Relaxed structures from a DFT study of interstitial O near the interface of amorphous Al2O3 on amorphous InGa3Zn2O8

They can include metastable forms and reference structures, such as a clean host or a free molecule. Learned potentials proposed many of the starting structures, and made any amorphous part.

A periodic cell (Al52Ga30In10O159Zn20, net moment 2 μB), relaxed in r2SCAN:
271
Lattice="11 0 0 0 11 0 0 0 25.3497" pbc="T T T"
Ga 8.38 3.878 0.19
O 7.865 9.382 0.22
O 0.298 9.881 0.278
In 2.534 3.894 0.394
Zn 7.531 0.333 0.738
Zn 3.601 0.704 0.709
O 5.618 7.17 0.691
Ga 5.571 5.217 0.946
Ga 9.581 9.094 0.926
Ga 3.454 7.303 0.988
O 8.913 5.458 1.125
O 5.8 3.189 1.215
O 3.706 5.436 1.151
In 10.946 6.186 1.24
O 1.517 7.688 1.189
O 9.071 2.812 1.54
O 0.398 0.987 1.71
O 2.986 2.328 1.709
Zn 0.013 2.876 1.654
O 3.275 10.156 1.791
Zn 1.458 9.624 1.896
O 8.994 10.551 2.145
O 6.291 0.403 2.237
O 9.853 7.803 2.334
O 0.727 4.509 2.364
Ga 6.065 2.153 2.688
Zn 8.254 6.417 2.717
O 3.935 7.803 2.74
O 6.043 5.532 2.769
Ga 10.337 0.387 3.09
O 7.249 8.033 3.08
Zn 8.79 3.713 3.177
Ga 5.619 7.31 3.306
Ga 2.845 2.086 3.504
Ga 3.85 9.96 3.503
In 7.307 10.04 3.52
O 0.371 9.826 3.592
Zn 4.727 4.668 3.847
O 7.4 2.536 3.889
O 4.669 2.634 3.931
O 0.902 6.794 3.958
Ga 10.618 8.104 4.009
Ga 1.215 4.886 4.104
O 2.881 0.437 4.221
O 8.815 5.272 4.226
O 10.072 1.793 4.255
Zn 2.789 7.184 4.289
O 5.423 9.82 4.406
O 1.73 3.009 4.609
O 3.071 5.265 4.648
O 3.006 8.938 4.988
O 5.179 7.215 5.139
Zn 1.565 10.285 5.075
O 8.567 10.655 5.068
Ga 8.354 1.519 5.157
O 5.925 4.44 5.524
Ga 5.436 2.68 5.707
O 10.016 8.126 5.731
Zn 10.853 2.827 5.804
O 0.502 4.779 5.862
O 6.604 1.32 6.03
Ga 4.709 8.86 5.98
In 7.928 4.885 6.092
O 8.857 2.862 6.425
Zn 4.9 5.924 6.469
In 2.413 4.038 6.573
Zn 10.836 6.476 6.619
O 3.95 2.441 6.827
O 6.673 9.221 6.88
In 8.818 9.371 6.945
O 1.214 10.589 6.868
O 4.318 10.566 6.933
Zn 2.569 0.94 7.146
Ga 6.134 10.936 7.099
O 1.08 2.504 7.399
O 9.218 5.777 7.393
O 1.364 7.271 7.534
O 3.664 5.189 7.732
O 4.258 8.138 7.748
O 6.391 6.063 7.771
Ga 1.127 9.038 7.856
O 8.904 0.257 7.972
O 6.311 3.375 8.078
In 8 2.128 8.339
Ga 4.792 2.162 8.595
O 10.435 9.214 8.578
O 6.176 0.88 8.705
Zn 2.912 6.811 8.726
Ga 3.986 9.911 8.72
In 6.125 7.871 8.856
O 3.424 0.875 9.005
Ga 5.534 4.88 9.048
O 8.077 8.433 9.01
Ga 0.318 2.743 9.074
Zn 8.897 5.164 9.127
O 2.276 9.474 9.238
O 9.541 3.278 9.386
Ga 9.683 10.895 9.656
O 1.497 4.032 9.792
O 0.155 1.057 9.886
O 4.527 3.449 9.886
O 4.641 6.436 9.914
Ga 9.625 8.104 9.867
O 5.352 9.562 9.927
O 7.182 5.386 9.979
Zn 1.894 0.272 10.102
O 8.246 0.96 10.484
O 9.815 6.391 10.462
Zn 6.416 0.08 10.551
O 1.859 6.995 10.624
Ga 2.976 3.488 10.824
O 9.88 9.549 11.06
In 0.567 5.445 11.155
O 2.46 1.85 11.529
In 9.163 2.462 11.624
O 2.5 10.031 11.55
Zn 7.883 6.172 11.739
Ga 4.43 6.424 11.741
Ga 2.061 8.28 11.912
O 5.392 0.997 11.988
O 10.958 3.507 11.976
O 3.446 4.79 12.081
O 8.3 4.342 12.187
O 6.119 6.924 12.302
Zn 3.691 0.348 12.399
Ga 1.058 1.589 12.742
O 10.314 1.051 12.874
O 3.504 7.575 12.904
O 8.502 7.803 12.884
Ga 9.84 9.107 12.862
O 0.604 8.336 13.104
O 0.495 5.649 13.283
Ga 6.2 1.816 13.379
O 2.059 0.138 13.503
Ga 6.766 8.225 13.496
O 8.035 2.044 13.633
O 6.001 3.635 13.633
Al 0.037 4.027 13.708
Zn 4.132 4.125 13.722
O 6.619 10.021 13.75
Al 7.841 4.006 13.858
O 1.285 2.835 14.055
Al 0.665 7.025 14.321
O 9.701 9.993 14.464
Ga 9.461 0.911 14.614
O 9.542 3.946 14.626
O 7.526 5.571 14.762
Al 3.76 7.492 14.75
O 4.237 5.699 14.965
O 5.787 7.595 15.037
O 5.528 1.329 15.088
O 3.388 9.27 15.078
Al 2.044 10.446 15.132
O 2.122 6.757 15.21
Al 6.511 10.819 15.292
O 10.337 7.249 15.414
O 3.33 3.412 15.465
Al 5.905 5.769 15.588
Al 1.479 2.495 15.826
Al 8.755 6.478 15.773
O 8.088 0.344 15.927
O 10.579 1.866 15.923
Al 2.591 5.106 15.853
O 2.332 0.943 16.003
Al 9.966 8.98 15.981
O 0.714 9.644 16.022
Al 4.825 2.671 16.136
O 0.893 4.267 16.083
O 8.268 8.213 16.072
Al 9.87 3.531 16.41
O 5.863 4.104 16.445
O 5.77 9.79 16.486
Al 6.6 8.198 16.723
Al 4.111 9.343 16.714
O 9.037 5.142 16.934
O 8.152 2.836 16.961
O 4.152 7.637 17.015
O 6.76 6.355 17.137
Al 7.37 4.383 17.361
Al 8.049 1.179 17.491
O 4.404 1.929 17.642
O 2.728 5.302 17.595
O 2.962 10.194 17.618
O 1.645 2.515 17.784
Al 1.215 9.611 17.755
Al 2.779 1.015 17.911
Al 2.976 6.97 18.145
O 10.27 9.101 18.076
O 10.4 3.439 18.214
Al 1.279 4.332 18.221
O 1.502 7.943 18.204
O 6.618 0.584 18.328
O 6.926 8.519 18.448
O 9.453 0.795 18.493
Al 0.023 1.782 18.543
O 0.212 5.719 18.548
O 0.986 0.183 18.585
Al 9.564 5.041 18.942
Al 7.34 6.82 18.92
Al 10.854 7.414 18.93
O 7.591 4.768 19.075
O 9.088 6.853 19.059
Al 5.232 1.535 19.202
Al 9.555 10.224 19.343
Al 6.47 10.037 19.385
O 4.815 9.334 19.646
O 3.501 0.917 19.657
O 3.551 6.8 19.782
O 1.968 4.24 20.014
O 6.062 2.888 20.121
O 6.047 6.425 20.073
O 8.059 10.051 20.221
O 0.569 1.871 20.257
Al 1.085 0.128 20.48
Al 6.232 4.683 20.512
O 5.809 0.439 20.622
Al 4.998 7.814 20.638
O 2.205 9.726 20.583
O 9.873 4.695 20.669
O 0.289 7.479 20.651
Al 3.885 10.457 20.68
Al 3.025 5.47 20.789
O 10.54 10.296 20.771
Al 1.411 3.036 21.207
O 4.457 4.577 21.364
Al 6.663 1.792 21.479
Al 0.143 5.813 21.528
Al 1.831 8.13 21.523
O 6.351 8.56 21.603
O 1.904 6.236 21.913
O 3.688 8.201 21.887
Al 7.702 9.554 21.892
O 8.343 2.324 21.963
O 7.275 4.866 22.017
Al 8.953 4.186 22.125
O 2.778 2.433 22.231
O 1.11 0.368 22.281
O 0.533 3.988 22.373
O 4.017 10.926 22.485
Al 4.223 3.373 22.646
Al 10.723 10.154 22.592
O 9.191 9.045 22.721
O 7.199 0.088 22.85
O 5.711 2.434 22.839
O 9.887 6.027 22.769
Al 2.58 0.815 23.041
O 0.906 8.795 23.032
Al 6.657 5.759 23.43
O 5.079 6.372 23.406
Al 8.538 1.344 23.462
Al 9.333 7.46 23.548
Al 4.3 7.899 23.484
Al 5.468 10.805 23.539
O 10.044 0.464 23.874
O 9.344 3.745 23.911
Al 0.109 3.971 24.046
O 7.659 7.104 24.034
O 5.467 9.137 24.141
O 4.113 3.471 24.409
O 2.97 8.005 24.642
O 2.189 0.543 24.702
Al 5.772 2.595 24.773
O 6.7 4.554 24.799
Al 1.136 8.367 24.779
O 5.187 0.859 24.926
O 7.593 1.914 24.863
O 0.614 2.596 25.042
O 0.966 5.166 25.007
O 10.336 7.697 24.998
Al 6.665 8.196 25.062
Al 0.473 0.741 25.211

A periodic cell (Al52Ga30In10O159Zn20, charge -2), relaxed in r2SCAN:
271
Lattice="11 0 0 0 11 0 0 0 25.3497" pbc="T T T"
Ga 8.36 3.929 0.237
O 7.858 9.382 0.182
O 0.274 9.911 0.266
In 2.49 3.898 0.429
Zn 7.579 0.354 0.711
Zn 3.607 0.668 0.684
O 5.567 7.174 0.658
Ga 9.567 9.101 0.915
Ga 5.517 5.227 0.959
Ga 3.406 7.335 1.006
O 3.656 5.46 1.147
O 8.931 5.509 1.097
O 5.763 3.195 1.2
O 1.492 7.735 1.187
In 10.968 6.198 1.259
O 2.932 2.27 1.644
O 8.974 2.852 1.609
Zn 10.913 2.846 1.729
O 3.256 10.094 1.715
O 0.302 0.961 1.813
Zn 1.391 9.77 1.921
O 6.226 0.37 2.122
O 8.965 10.583 2.07
O 0.769 4.461 2.31
O 9.839 7.811 2.301
Ga 6.054 2.114 2.636
Zn 8.256 6.374 2.74
O 5.978 5.529 2.779
O 3.902 7.803 2.764
O 7.226 8.008 2.986
Ga 10.179 0.366 3.263
Ga 5.601 7.312 3.337
Ga 2.791 2.013 3.434
Zn 8.726 3.574 3.374
Ga 3.812 9.849 3.444
In 7.247 10.028 3.4
O 0.347 9.835 3.613
O 4.599 2.573 3.807
O 0.907 6.725 3.833
O 7.304 2.398 3.93
Zn 4.722 4.61 3.884
Ga 10.666 8.081 3.944
O 2.836 0.345 4.112
Ga 1.242 4.815 4.069
O 8.67 5.237 4.269
Zn 2.744 7.165 4.33
O 5.407 9.711 4.322
O 9.944 1.889 4.368
O 1.756 2.975 4.556
O 3.062 5.256 4.659
O 8.692 10.645 4.772
O 2.975 8.925 5.027
O 5.187 7.208 5.149
Zn 1.601 10.329 5.147
Ga 8.222 1.432 5.4
Ga 5.336 2.462 5.549
O 5.784 4.259 5.588
O 9.964 7.995 5.597
O 0.463 4.711 5.798
O 6.409 1.06 5.866
Zn 10.518 3.009 5.94
Ga 4.704 8.866 5.979
In 7.689 5.022 6.161
Zn 4.676 5.895 6.41
O 8.578 2.993 6.496
In 2.357 3.847 6.541
Zn 10.68 6.344 6.578
In 9 9.527 6.663
O 0.524 10.296 6.684
O 3.941 2.412 6.763
O 4.544 10.452 7.007
O 6.917 9.092 7.063
Ga 6.402 10.877 7.316
O 8.409 0.468 7.379
O 0.843 2.487 7.439
O 9.1 5.771 7.406
O 1.272 7.053 7.44
O 6.215 5.975 7.619
Zn 1.416 0.627 7.716
O 3.531 5.094 7.733
O 4.145 8.001 7.697
Ga 0.74 8.73 7.789
O 10.003 8.824 8.405
Ga 4.379 1.832 8.47
In 7.991 2.284 8.532
Ga 3.773 9.756 8.602
O 6.075 1.125 8.704
Zn 2.813 6.725 8.693
In 6.097 7.832 8.754
O 3.005 0.712 8.875
Ga 5.379 4.814 8.931
O 1.964 9.446 8.905
Ga 0.301 2.784 9.22
O 7.053 4.027 9.162
Zn 8.624 5.339 9.196
O 9.629 3.42 9.476
O 4.41 3.277 9.615
O 0.085 0.901 9.696
O 5.242 9.549 9.701
O 1.548 4.024 9.813
O 4.769 6.289 9.936
O 7.674 7.075 9.854
Ga 9.196 8.194 9.971
O 8.057 9.778 10
Zn 1.688 10.917 10.301
Ga 9.492 10.922 10.257
O 8.241 1.289 10.516
O 9.926 6.482 10.509
Zn 6.438 10.908 10.499
O 2.072 6.946 10.637
Ga 3.019 3.413 10.797
In 0.612 5.525 11.12
O 10.345 9.494 11.152
O 2.85 9.849 11.338
O 2.435 1.801 11.505
In 9.154 2.757 11.619
Zn 7.965 6.337 11.72
Ga 4.494 6.376 11.748
Ga 2.191 8.288 11.918
O 5.425 0.919 11.975
O 10.997 3.621 11.979
O 3.587 4.683 12.035
O 8.226 4.508 12.23
Zn 3.681 0.238 12.354
O 6.149 6.904 12.399
O 10.308 1.142 12.799
Ga 1.107 1.558 12.803
Ga 10.018 9.067 12.914
O 3.555 7.484 12.956
O 8.577 7.881 12.954
O 0.774 8.344 13.187
Ga 6.22 1.807 13.334
O 0.65 5.675 13.317
O 2.033 0.124 13.52
Ga 6.806 8.246 13.516
O 8.055 2.113 13.65
O 6.008 3.621 13.68
Al 0.095 4.081 13.7
Zn 4.144 4.121 13.742
O 6.644 10.031 13.784
Al 7.834 4.059 13.879
O 1.306 2.862 14.071
Al 0.771 7.032 14.372
O 9.779 10.041 14.469
Ga 9.475 0.956 14.562
O 9.588 4.026 14.624
O 7.541 5.591 14.825
Al 3.808 7.498 14.772
O 4.27 5.697 15.004
O 5.559 1.344 15.088
O 5.817 7.617 15.084
O 3.418 9.281 15.104
Al 2.066 10.473 15.122
O 2.185 6.782 15.322
Al 6.531 10.845 15.306
O 10.39 7.278 15.409
O 3.354 3.419 15.494
Al 5.926 5.796 15.631
Al 1.509 2.509 15.837
Al 8.814 6.499 15.763
O 8.118 0.369 15.919
O 10.595 1.901 15.907
Al 2.648 5.115 15.899
O 2.351 0.953 16.049
Al 10.011 9.013 15.981
Al 4.869 2.682 16.131
O 0.939 4.287 16.136
O 8.314 8.225 16.095
O 0.755 9.659 16.053
Al 9.9 3.563 16.402
O 5.883 4.124 16.483
O 5.801 9.818 16.514
Al 6.635 8.222 16.739
Al 4.139 9.362 16.732
O 8.181 2.87 16.959
O 9.071 5.178 16.954
O 4.199 7.664 17.072
O 6.773 6.378 17.183
Al 7.399 4.417 17.371
Al 8.079 1.207 17.477
O 4.434 1.945 17.642
O 2.77 5.31 17.646
O 3.002 10.207 17.66
O 1.665 2.531 17.811
Al 1.256 9.631 17.775
Al 2.805 1.034 17.91
O 10.293 9.117 18.099
O 10.418 3.462 18.219
Al 1.288 4.352 18.219
Al 3.001 6.991 18.166
O 1.526 7.963 18.232
O 6.652 0.618 18.335
O 9.475 0.815 18.49
Al 0.045 1.804 18.546
O 6.958 8.551 18.466
O 1.002 0.2 18.6
O 0.229 5.747 18.554
Al 9.583 5.066 18.948
Al 7.357 6.847 18.936
Al 10.871 7.441 18.943
O 7.614 4.788 19.091
O 9.105 6.876 19.088
Al 5.253 1.563 19.201
Al 9.568 10.246 19.346
Al 6.487 10.068 19.391
O 3.52 0.95 19.662
O 4.835 9.36 19.667
O 3.558 6.827 19.812
O 1.947 4.267 20.042
O 6.073 2.918 20.119
O 6.06 6.452 20.087
O 8.072 10.087 20.232
O 0.563 1.891 20.267
Al 1.085 0.149 20.487
Al 6.241 4.708 20.517
O 5.824 0.472 20.624
O 2.21 9.75 20.587
O 9.891 4.713 20.673
O 0.303 7.498 20.666
Al 5.008 7.839 20.662
Al 3.885 10.485 20.678
Al 3.021 5.489 20.802
O 10.544 10.314 20.78
Al 1.39 3.057 21.227
O 4.453 4.59 21.356
Al 6.665 1.83 21.484
Al 0.146 5.835 21.54
Al 1.837 8.158 21.539
O 6.364 8.589 21.615
O 1.904 6.249 21.937
O 3.689 8.233 21.902
Al 7.71 9.587 21.9
O 8.345 2.355 21.965
O 7.278 4.888 22.023
Al 8.966 4.229 22.142
O 2.764 2.459 22.242
O 1.106 0.396 22.282
O 0.498 3.983 22.405
O 4.006 10.954 22.479
Al 10.722 10.183 22.606
Al 4.208 3.405 22.655
O 9.194 9.063 22.723
O 5.708 2.483 22.834
O 9.863 6.047 22.756
O 7.194 0.115 22.851
O 0.912 8.83 23.036
Al 2.569 0.84 23.056
Al 6.647 5.768 23.439
O 5.073 6.384 23.36
Al 8.532 1.383 23.467
Al 4.287 7.903 23.499
Al 5.462 10.812 23.526
Al 9.318 7.478 23.554
O 10.026 0.49 23.874
O 9.312 3.771 23.935
O 7.644 7.115 24.033
Al 0.077 3.965 24.083
O 5.45 9.15 24.141
O 4.087 3.506 24.413
O 2.949 8.007 24.635
O 2.144 0.573 24.709
Al 5.751 2.618 24.769
O 6.68 4.58 24.815
Al 1.124 8.398 24.791
O 5.148 0.89 24.876
O 7.574 1.933 24.86
O 0.952 5.175 24.996
O 10.339 7.717 24.98
O 0.535 2.598 25.104
Al 6.646 8.201 25.067
Al 0.434 0.761 25.268

A periodic cell (Al52Ga30In10O159Zn20, charge -2), relaxed in r2SCAN:
271
Lattice="11 0 0 0 11 0 0 0 25.3497" pbc="T T T"
Ga 8.357 3.947 0.238
O 7.85 9.382 0.207
O 0.26 9.906 0.271
In 2.483 3.897 0.432
Zn 7.56 0.345 0.739
Zn 3.588 0.674 0.686
O 5.581 7.178 0.7
Ga 9.556 9.098 0.936
Ga 5.51 5.232 0.968
Ga 3.397 7.337 1.004
O 3.65 5.466 1.139
O 5.742 3.194 1.203
O 8.918 5.505 1.162
O 1.482 7.735 1.198
In 10.962 6.197 1.296
O 8.965 2.857 1.602
O 2.951 2.283 1.667
Zn 10.904 2.857 1.711
O 3.249 10.103 1.72
O 0.308 0.974 1.764
Zn 1.391 9.745 1.918
O 8.94 10.568 2.127
O 6.222 0.357 2.163
O 0.772 4.449 2.325
O 9.822 7.817 2.332
Ga 5.999 2.102 2.627
O 5.952 5.52 2.8
Zn 8.256 6.414 2.802
O 3.881 7.817 2.76
O 7.194 8.019 3.063
Ga 10.224 0.386 3.196
Zn 8.689 3.677 3.306
Ga 5.566 7.299 3.343
Ga 2.786 2.01 3.454
Ga 3.779 9.854 3.457
In 7.214 10.029 3.487
O 0.333 9.85 3.606
O 0.867 6.706 3.839
O 4.603 2.527 3.865
O 7.272 2.458 3.888
Zn 4.723 4.572 3.907
Ga 10.662 8.098 3.974
O 2.788 0.339 4.111
Ga 1.24 4.787 4.092
O 9.966 1.894 4.28
O 8.631 5.251 4.324
Zn 2.717 7.146 4.301
O 5.347 9.763 4.392
O 1.751 2.949 4.586
O 3.057 5.239 4.644
O 8.623 10.704 4.891
O 2.869 8.922 5.006
O 5.07 7.241 5.139
Ga 8.233 1.537 5.213
Zn 1.551 10.391 5.189
Ga 5.353 2.442 5.615
O 5.788 4.243 5.611
O 9.967 8.035 5.634
O 0.466 4.675 5.811
O 6.538 1.12 6.02
Zn 10.578 2.926 5.952
Ga 4.519 8.85 6.01
In 7.673 4.978 6.256
Zn 4.649 5.888 6.375
O 8.647 2.882 6.474
Zn 10.668 6.316 6.541
In 2.346 3.799 6.594
In 9.025 9.613 6.719
O 0.456 10.311 6.697
O 3.964 2.406 6.811
O 4.416 10.45 7.001
O 6.962 9.182 7.143
Ga 6.203 10.832 7.338
O 9.141 5.708 7.422
O 1.266 7.028 7.404
O 0.862 2.449 7.469
O 6.177 6.083 7.564
O 3.539 5.095 7.731
Ga 0.686 8.69 7.714
O 4.076 8.05 7.756
O 8.822 0.361 7.969
Zn 1.35 0.541 7.962
O 9.98 8.786 8.447
Ga 4.374 1.838 8.543
In 7.978 2.242 8.519
O 6.071 1.092 8.704
Zn 2.799 6.737 8.689
Ga 3.683 9.833 8.724
O 7.021 4.027 8.835
In 6.09 7.863 8.793
Ga 5.345 4.852 8.851
O 1.84 9.498 8.852
O 3.052 0.696 8.978
Ga 0.292 2.767 9.249
Zn 8.647 5.272 9.208
O 9.601 3.398 9.503
O 4.446 3.317 9.635
O 0.091 0.905 9.706
O 5.226 9.576 9.706
O 1.555 4.025 9.799
O 7.657 6.949 9.824
Ga 9.313 10.883 9.78
O 4.786 6.298 9.932
Ga 9.144 8.117 9.986
O 7.981 9.609 10.148
O 8.169 1.227 10.518
Zn 1.144 10.419 10.495
O 9.92 6.472 10.562
O 2.05 6.937 10.61
Zn 6.453 10.882 10.578
Ga 3.041 3.459 10.801
In 0.614 5.5 11.113
O 10.384 9.616 11.06
O 2.774 9.8 11.256
O 2.519 1.916 11.618
In 9.167 2.622 11.637
Zn 8.019 6.283 11.738
Ga 4.574 6.354 11.754
Ga 2.244 8.22 11.939
O 5.405 0.897 11.97
O 10.999 3.584 11.955
O 3.607 4.726 12.044
Zn 3.6 0.273 12.162
O 8.233 4.427 12.201
O 6.214 6.886 12.4
Ga 1.132 1.599 12.805
Ga 10.034 9.139 12.822
O 10.333 1.175 12.867
O 3.62 7.477 12.949
O 8.62 7.912 12.89
O 0.771 8.332 13.141
Ga 6.193 1.782 13.329
O 0.612 5.66 13.298
O 1.995 0.098 13.467
Ga 6.853 8.254 13.498
O 8.031 2.078 13.663
O 5.994 3.604 13.67
Al 0.062 4.061 13.669
Zn 4.125 4.101 13.742
O 6.67 10.031 13.782
Al 7.829 4.02 13.861
O 1.291 2.887 14.1
Al 0.75 7.026 14.34
O 9.78 10.036 14.426
Ga 9.482 0.95 14.581
O 9.581 3.992 14.624
O 7.553 5.573 14.801
Al 3.818 7.488 14.776
O 4.274 5.689 15.007
O 5.565 1.335 15.098
O 5.831 7.609 15.064
O 3.401 9.273 15.085
Al 2.053 10.472 15.078
O 2.176 6.764 15.276
Al 6.543 10.842 15.303
O 10.385 7.263 15.395
O 3.352 3.414 15.5
Al 5.937 5.784 15.608
Al 1.501 2.504 15.85
Al 8.81 6.486 15.761
O 8.135 0.344 15.934
O 10.6 1.889 15.946
Al 2.644 5.111 15.895
Al 10.004 9.006 15.924
O 2.345 0.94 16.029
O 0.743 9.657 16.033
Al 4.871 2.675 16.128
O 8.312 8.22 16.071
O 0.935 4.283 16.181
Al 9.906 3.556 16.408
O 5.891 4.115 16.474
O 5.794 9.813 16.5
Al 6.63 8.217 16.716
Al 4.127 9.368 16.706
O 8.184 2.858 16.966
O 9.072 5.168 16.951
O 4.189 7.666 17.044
O 6.781 6.372 17.164
Al 7.401 4.405 17.367
Al 8.085 1.197 17.482
O 4.432 1.94 17.64
O 2.773 5.316 17.641
O 2.999 10.198 17.658
O 1.668 2.517 17.816
Al 1.242 9.626 17.756
Al 2.803 1.022 17.903
O 10.297 9.111 18.11
O 10.415 3.457 18.233
Al 1.284 4.351 18.204
Al 3.004 6.995 18.157
O 1.526 7.96 18.22
O 6.649 0.613 18.333
O 6.952 8.547 18.446
O 9.469 0.807 18.51
Al 0.043 1.795 18.543
O 0.999 0.19 18.6
O 0.228 5.744 18.567
Al 9.582 5.06 18.95
Al 7.355 6.845 18.92
Al 10.868 7.442 18.936
O 7.608 4.784 19.087
O 9.101 6.871 19.082
Al 5.25 1.561 19.199
Al 6.487 10.066 19.371
Al 9.563 10.231 19.351
O 3.524 0.941 19.66
O 4.846 9.355 19.683
O 3.559 6.829 19.806
O 1.949 4.261 20.036
O 6.064 2.921 20.122
O 6.061 6.454 20.079
O 8.061 10.056 20.233
O 0.563 1.882 20.269
Al 1.079 0.141 20.486
Al 6.24 4.712 20.513
O 5.831 0.474 20.626
O 2.212 9.747 20.598
O 9.877 4.713 20.68
O 0.297 7.503 20.663
Al 5.007 7.832 20.667
Al 3.886 10.484 20.679
Al 3.016 5.488 20.791
O 10.536 10.31 20.787
Al 1.385 3.057 21.222
O 4.451 4.601 21.365
Al 6.656 1.838 21.484
Al 0.137 5.84 21.531
Al 1.832 8.152 21.538
O 6.353 8.557 21.655
O 1.897 6.245 21.928
O 3.684 8.216 21.908
Al 7.698 9.568 21.903
O 8.334 2.351 21.986
O 7.27 4.889 22.03
Al 8.959 4.228 22.15
O 2.762 2.456 22.238
O 1.102 0.385 22.287
O 0.495 3.984 22.404
O 4.008 10.948 22.484
Al 10.716 10.174 22.605
Al 4.201 3.407 22.656
O 9.185 9.059 22.733
O 5.7 2.481 22.84
O 9.866 6.055 22.759
O 7.186 0.094 22.863
Al 2.567 0.837 23.049
O 0.899 8.817 23.042
Al 6.642 5.768 23.448
O 5.064 6.377 23.41
Al 8.509 1.353 23.474
Al 4.28 7.901 23.506
Al 5.456 10.803 23.538
Al 9.315 7.476 23.565
O 10.02 0.486 23.876
O 9.308 3.802 23.949
Al 0.075 3.985 24.081
O 7.644 7.109 24.052
O 5.439 9.145 24.164
O 4.078 3.498 24.416
O 2.937 8.008 24.642
O 2.142 0.573 24.704
Al 5.744 2.612 24.771
O 6.677 4.58 24.829
Al 1.107 8.388 24.796
O 5.145 0.883 24.892
O 7.566 1.917 24.87
O 0.94 5.186 25.017
O 10.323 7.708 25.002
O 0.541 2.607 25.089
Al 6.641 8.198 25.081
Al 0.429 0.762 25.241
